DFT results

InNb4C3 [P6_3/mmc], Zr on the Nb site (ZrNb) (6-fold site), 4.17% Zr
functional: DFT (PBEsol)
cell parameter a: 3.140 Å
c: 24.77 Å
⟨d_NN⟩ (dopant site, 6-fold coordination): 2.272 Å
change in average atomic volume: 0.460 %